Calculated properties

formula & case & theory & remark & result \\
\hline
InAs (F-43m) with C on 1.56% of the In sites (2.8×10²⁰ cm⁻³) & periodic array of neutral dopants, at the undoped r2SCAN+rVV10 lattice, no spin-orbit coupling & TASK on r2SCAN geometries & not checked against measurements; its carriers are neither clearly free nor bound & shift of the valence band edge on doping (aligned at the host's cores) -0.010 eV; spectral weight kept by the valence band edge 97 %; share of the valence band edge on C 0.1 % \\
amorphous oxide with a metal composition of In:Ga:Zn = 2:1:2 & O atom (bonded to 2 In and 1 Zn; 3.95 Å from the defect) at an O vacancy (charge +2; the missing O was bonded to 2 In and 1 Zn; nearest metals In at 2.3 Å, In at 2.4 Å, Zn at 2.8 Å, In at 2.8 Å and In at 3.1 Å) & LAK on r2SCAN geometries & such values missed their lab check; a learned potential made the glass & quadrupole coupling C_Q of ¹⁷O 3.67 MHz \\
amorphous InGaZnO$_4$ with a low mass density of 5.53 g cm⁻³ & O atom (bonded to 2 Ga and 1 Zn; 3.79 Å from the defect) at interstitial H (charge +1; as a hydroxyl; nearest metals Zn at 2.4 Å, Ga at 2.6 Å, Ga at 2.6 Å, In at 3.1 Å and Zn at 3.2 Å) & HSE06 on r2SCAN geometries & such values missed their lab check; a learned potential made the glass & quadrupole coupling C_Q of ¹⁷O -4.50 MHz \\
H$_2$O(ads) on NiSi$_2$(111) with Si termination & - & optB88-vdW//rev-vdW-DF2 & the same calculation in rev-vdW-DF2 missed its lab check on binding energies & harmonic free energy of adsorption at 10 Pa (200 °C) 0.81 eV; harmonic free energy of adsorption at 10 Pa (300 °C) 1.01 eV; harmonic free energy of adsorption at 10 Pa (400 °C) 1.22 eV \\
Li-Ga co-doped wurtzite ZnO with 25% Li and 25% Ga on the cation sites & zero stress, one Zn$_{24}$Li$_{12}$Ga$_{12}$O$_{48}$ special quasirandom structure (SQS) & r2SCAN+rVV10 & - & effective coordination number of O 3.8; mean bond length of O 1.925 Å \\
unsupported 8-cation-layer (101) slab cleaved from ferroelectric o-HfO$_2$ (Pca21) & polar axis c, with 1 × (O²⁻ added on the positive face and O²⁻ taken off on the negative face) per 36 Å² cell & r2SCAN on r2SCAN+rVV10 geometries & not checked against measurements & energy of the crystal that it was cut from relative to the bulk monoclinic (P21/c) phase 61.7 meV per cation; vacuum level at the polarization's positive face minus that at its negative face 1.32 eV \\
gaseous TaBr & - & PBE0-D3(BJ) & spin-orbit coupling is treated only roughly; a ground state's spin is unsure & energy of the quintet relative to the triplet -14.5 kJ/mol; energy of the broken-symmetry singlet relative to the triplet 26.0 kJ/mol \\
reaction Mo(Cp)* → Mo* + (Cp)* on Mo/N-terminated β-Mo2N(001) & - & rev-vdW-DF2 & this method puts whole depositions too far uphill & reaction energy (each species adsorbed separately) 0.76 eV \\
two-atom system of uncharged Co and Cd in free space & lowest-energy state found, with respect to the isolated atoms & scalar-relativistic LDA & not checked against measurements & interaction energy (0.3 Å apart) 8200.5 eV; interaction energy (0.35 Å apart) 5516.1 eV; interaction energy (0.4 Å apart) 3833.8 eV; interaction energy (0.45 Å apart) 2758.9 eV; interaction energy (0.5 Å apart) 2014.3 eV; interaction energy (0.6 Å apart) 1057.0 eV \\
splitting of surface-bound O$_3$ into surface-bound O$_2$ and O on the ruthenium (0001) surface already carrying 1.3 ethylcyclopentadienyl ligands per square nanometer & 1.59 nm² surface supercell & optB88-vdW//rev-vdW-DF2 & the same calculation in rev-vdW-DF2 missed its lab check on clean surfaces' barriers; an adsorbed state may be short-lived; only a state on top of the layer, and a chemisorbed one may have been missed; no saddle, as the path falls straight to the products; a reactant or product has no intact minimum; further bonds break past the saddle & energy of the proposed path's top above the separately adsorbed products 0.95 eV \\
β-Si3N4(0001) with 6.0 NH2 and 6.0 NH per nm² & surface N atom (bonded to 2 H and 2 Si; donating 2 H bonds to N; 1.4 Å below the adsorbate-free surface's top heavy atom) beside intact adsorbed TiI4, coverage 0.67 per nm² & r2SCAN on r2SCAN+rVV10 geometries & a bond of the surface opens & Bader charge of N (ground state) -1.82 e; Bader charge of N (with the core hole, counting its charge) -1.56 e \\
layered hexagonal GaN doped with 16.7 cat% La, held flat & pinned to the wurtzite polymorph's (0001) surface mesh, biaxial in-plane strain of +3%, cation disorder from a single Ga$_{40}$La$_8$N$_{48}$ SQS & DFT (LDA) & not checked against measurements & energy relative to the wurtzite film 353.9 meV per formula unit \\